Simulation summary

## FeIr₃ [#221]
r²SCAN results
remark: not the ground state
density of states within about 0.2 eV of the Fermi level: 0.844 states/eV per atom
mean Fermi velocity: 4.204 10⁵ m/s
spin polarisation near the Fermi level: 22.16 %
largest spin moment on one atom: 3.257 μB

## Y2CuS4 [I4/mmm], on the lattice of Ce2CuS4
PBEsol results
remark: doubtful
density of states within about 0.2 eV of the Fermi level: 0.177 states/eV per atom

## TiS2 [P-3m1]
r²SCAN results
density of states within about 0.2 eV of the Fermi level: 0.102 states/eV per atom

## Nb2Te3Se, sheet, on the lattice of Hf2Te3Se
PBE results
density of states within about 0.2 eV of the Fermi level: 1.031 states/eV per atom

## IrRh₂ [#164]
optB88-vdW results
density of states within about 0.2 eV of the Fermi level: 1.249 states/eV per atom

## Ir₃Pt [#221]
WC results
density of states within about 0.2 eV of the Fermi level: 1.226 states/eV per atom

## Ti₃NbN₄ [#65]
PBE results
density of states within about 0.2 eV of the Fermi level: 0.421 states/eV per atom

## Nb₂CN [#166]
r²SCAN results
density of states within about 0.2 eV of the Fermi level: 0.284 states/eV per atom
mean Fermi velocity: 7.698 10⁵ m/s

## LiCu₂P₂ [#139], -1.2% [001] uniaxial strain
LDA results
density of states within about 0.2 eV of the Fermi level: 0.185 states/eV per atom
energy relative to the unstrained cell: 1.221 meV/atom
uniaxial stress, positive in tension: -2.351 GPa

## CuNi₃Sn₂Bi [#8], -2% [001] uniaxial strain
PBE results
density of states within about 0.2 eV of the Fermi level: 0.557 states/eV per atom
energy relative to the unstrained cell: 1.242 meV/atom
uniaxial stress, positive in tension: -1.305 GPa

## alpha-NiS [#194], (0001) plane strained biaxially by +2.4%, remaining dimensions unchanged
r²SCAN results
density of states within about 0.2 eV of the Fermi level: 0.662 states/eV per atom
mean Fermi velocity: 3.453 10⁵ m/s
energy relative to the unstrained cell: 14.38 meV/atom
mean in-plane stress, positive in tension: 7.220 GPa

## Hf2NbMoN4 [P3m1], +1.6% biaxial strain in the (0001) plane
r²SCAN results
density of states within about 0.2 eV of the Fermi level: 0.533 states/eV per atom

## In₂Ga₃NAs₄ [#160]
PBE results
density of states within about 0.2 eV of the Fermi level: 0.107 states/eV per atom

## ZrTaInC [P-6m2]
LDA results
density of states within about 0.2 eV of the Fermi level: 0.356 states/eV per atom

## β-MnB, ferromagnetic order
PBEsol results
density of states within about 0.2 eV of the Fermi level: 0.513 states/eV per atom
spin polarisation near the Fermi level: 28.03 %
largest spin moment on one atom: 1.912 μB

## MoSiC₂ [#156], +3% isotropic strain within the (10-10) plane
r²SCAN results
remark: doubtful: the average over energy may be far from the value at the Fermi level itself, and can even change the other way
density of states within about 0.2 eV of the Fermi level: 0.288 states/eV per atom